First-principles data

crystal; symmetry; method; result; experiment
Cs4Rb3Ni2F11; I4mm, No. 107; r²SCAN+U; "density 4.65 g/cm^3; E_compound − E_competing phases 4 meV/atom"; -
Nb2Co2GaSb; P-4m2; r2SCAN; "density 8.37 g/cm^3; E_compound − E_competing phases 19 meV/atom; cohesive energy 4.99 eV/atom"; -
RbB3O5 (rubidium triborate); P212121, No. 19; r²SCAN+rVV10; "density 3.05 g/cm^3; E_compound − E_competing phases -4 meV/atom; cohesive energy 6.39 eV/atom"; -
Na5VO4(SO4); P-42m, No. 111; r2SCAN; "density 2.37 g/cm^3; cohesive energy 4.51 eV/atom"; -
cubic double perovskite Ba2LuBiO6; -; r2SCAN; "density 8.07 g/cm^3; E_compound − E_competing phases -112 meV/atom; cohesive energy 5.45 eV/atom"; -
Ba4MnO5; Cmcm, No. 63; r²SCAN+U; "density 5.88 g/cm^3; E_compound − E_competing phases 18 meV/atom"; -
RbWF7; R3m, No. 160; PBE; "density 2.41 g/cm^3; E_compound − E_competing phases 34 meV/atom; cohesive energy 4.68 eV/atom"; -
AcOBr (actinium oxybromide); P4/nmm, No. 129; r²SCAN+D4; "density 7.79 g/cm^3; E_compound − E_competing phases -209 meV/atom"; density = 7.9 g/cm³ (tetragonal, 298 K)
Ir3PdP; P4/nmm; r2SCAN; "density 16.42 g/cm^3; E_compound − E_competing phases 77 meV/atom; cohesive energy 6.02 eV/atom; D(EF) 0.67 per eV per atom"; -
Rb2BaCrBr6; P-1, No. 2; r²SCAN+rVV10; "density 4.11 g/cm^3; E_compound − E_competing phases 34 meV/atom; cohesive energy 3.50 eV/atom"; -
NaTl3(SeO3)2; P-3m1, No. 164; r²SCAN+rVV10; "density 6.76 g/cm^3; cohesive energy 3.64 eV/atom"; -
ZrNb3Ru4; Im-3m; PBE; "density 9.85 g/cm^3; cohesive energy 7.05 eV/atom; D(EF) 1.47 per eV per atom"; -